{"compound": "Fe₄MnY", "space_group": "No. 216", "method": "r2SCAN", "reflectance at 450 nm [%]": 56, "reflectance at 550 nm [%]": 59, "reflectance at 633 nm [%]": 60, "reflectance at 650 nm [%]": 60}
{"compound": "ordered Sr₀.₅Ca₀.₅Pd", "space_group": "No. 123", "method": "r2SCAN", "reflectance at 450 nm [%]": 48, "reflectance at 550 nm [%]": 61, "reflectance at 633 nm [%]": 68, "reflectance at 650 nm [%]": 69}